Computed values

Q: What does r2SCAN+rVV10 on rescaled r2SCAN geometries give for O bound to the N vacancy in Nb₂N (space group P3̄1m, No. 162) (lowest in energy of the symmetry-distinct N sites, O–Nb coordination number 6) (remark: not checked against measurements; includes the vacancy's move to another kind of site)?
A: The ZPE-uncorrected E_bind(O_i–vacancy) with attraction taken as positive is 1.75 eV and the Eb(O–vacancy) for interstitial O (positive = bound, incl. r²SCAN ZPE) is 1.74 eV.

Task: estimate the PBEsol on rescaled r2SCAN geometries result for O bound to the Mo vacancy in Mo₂C (space group Pbcn, No. 60) (O coordination: 5 Mo + 2 C) (remark: not checked against measurements; the lowest interstitial has a host atom off its site, which may take a high barrier to reach; in the undisturbed crystal it would dissolve less, bind to vacancies more strongly and perhaps move faster; a lower form may have been missed).
Answer: ZPE-uncorrected E_bind(O_i–vacancy) with attraction taken as positive 1.24 eV and Eb(O–vacancy) for interstitial O (positive = bound, incl. r²SCAN ZPE) 1.27 eV

Task: estimate the DFT-r2SCAN result for O trapped at a vacancy of B in NbB2 (space group P6/mmm) (O next to 1 B) (remark: not checked against measurements; the real crystal is probably full of vacancies, unlike this ideal one).
Answer: ZPE-uncorrected E_bind(O_i–vacancy) with attraction taken as positive 1.00 eV and Eb of interstitial O to the vacancy (with ZPE, Eb > 0 for attraction) 1.04 eV

Task: estimate the r2SCAN+rVV10 on rescaled r2SCAN geometries result for O bound to the B vacancy in HfB₂ (space group P6/mmm, No. 191) (O in 1-fold B coordination) (remark: not checked against measurements).
Answer: ZPE-uncorrected E_bind(O_i–vacancy) with attraction taken as positive 2.96 eV and Eb(O–vacancy) for interstitial O (positive = bound, incl. r²SCAN ZPE) 3.00 eV

Q: What does PBEsol on rescaled r2SCAN geometries give for O bound to the Ti vacancy in TiTaN₂ (space group I4₁/amd, No. 141) (O, neighbours: 1×Ti, 2×Ta, 3×N) (remark: not checked against measurements; the real crystal is probably full of vacancies, unlike this ideal one)?
A: The ZPE-uncorrected E_bind(O_i–vacancy) with attraction taken as positive is 1.18 eV and the Eb(O–vacancy) for interstitial O (positive = bound, incl. r²SCAN ZPE) is 1.19 eV.